First-principles data

* ditungsten nitride (space group Pmmn, #59): DFT-LDA formation energy -0.44 eV/atom; vs lab value: W2N (face-centred cubic, Fm-3m): formation enthalpy = -17.2 kcal/mol
* Sr2ZnO3 (space group Immm, #71): GGA-PBEsol formation energy -2.30 eV/atom
* Li4In3Ga (space group P4/mmm): GGA-PBEsol formation energy -0.29 eV/atom
* Cd2Al2Se5 (space group P-3m1): r2SCAN+D3(BJ) formation energy -0.83 eV/atom
* TiMoNiAl (space group F-43m, #216): HSE formation energy -0.21 eV/atom
* GaAlB2P4 (space group Amm2, #38): HSE formation energy -0.29 eV/atom
* Co4Ti3Al (space group Im-3m, #229): r2SCAN+rVV10 formation energy -0.49 eV/atom
* BaZrCo2 (space group P4/mmm, #123): r²SCAN formation energy 0.19 eV/atom
* HfAuAg (space group I4mm, #107): vdW-DF-C09 formation energy -0.33 eV/atom
* HfZrCN (space group P4/mmm, #123): RPA@r2SCAN formation energy -1.47 eV/atom
* GeHf3C3Sn (space group Amm2, #38): PET-OMat-S (machine-learned potential) formation energy 0.22 eV/atom
* HfV2S2Se4 (space group P3m1, #156): rVV10 formation energy -0.94 eV/atom
* HfTiNi3W (space group R3m, #160): GGA-PBEsol formation energy -0.24 eV/atom
* ScZr2Al (space group P4/mmm, #123): optPBE-vdW formation energy -0.29 eV/atom
* ZrTiGe2Te2 (space group P4mm, #99): GGA-PBEsol formation energy -0.75 eV/atom
* SrCa2Ag2Zn (space group C2/m): BEEF-vdW (remark: doubtful: it includes the strain energy of another functional's geometry) formation energy -0.27 eV/atom
* ZrPt2Se3Te3 (space group P3m1, #156): DFT-LDA (remark: doubtful: it includes the strain energy of another functional's geometry) formation energy -0.54 eV/atom
* Mo2MnVPt4 (space group Cmmm, #65): r²SCAN (remark: doubtful) formation energy -0.42 eV/atom
* Cd4BeTe5 (space group R3m, #160): GGA-PBEsol formation energy -0.32 eV/atom
* BaAuGe (space group P63/mmc, #194): PET-MAD-S 1.6 (machine-learned potential) formation energy -0.77 eV/atom
* In4PAs2Sb (space group P-42m): GGA-PBEsol formation energy -0.14 eV/atom
* CaIrMnSi2 (space group I-4m2): GGA-PBEsol formation energy -0.71 eV/atom
* Hf2CO (space group P4/mmm, #123): GGA-PBEsol formation energy -1.73 eV/atom
* W2GeC (space group P63/mmc): r2SCAN+SOC formation energy 0.21 eV/atom
* Hf2MoVN2 (space group Pm, #6): r²SCAN formation energy -1.00 eV/atom
* Rb4HIBr2 (space group P2/m, #10): GGA-PBEsol formation energy -1.35 eV/atom
* CaMgBiBr (space group R-3m, #166): r2SCAN+D3(BJ) formation energy -1.35 eV/atom
* Cu7AgP4 (space group P-43m, #215): PET-MAD-S 1.6 (machine-learned potential) formation energy -0.03 eV/atom
* SrPbTe2 (space group R-3m, #166): WC (remark: doubtful: it includes the strain energy of another functional's geometry) formation energy -1.02 eV/atom
* SrAg2Y (space group Fm-3m, #225): rMS-RPBEl formation energy -0.21 eV/atom
* RbNa2H3 (space group Immm): GGA-PBEsol formation energy -0.19 eV/atom
* scandium niobate (space group I41/a, #88): WC (remark: doubtful: it includes the strain energy of another functional's geometry) formation energy -3.19 eV/atom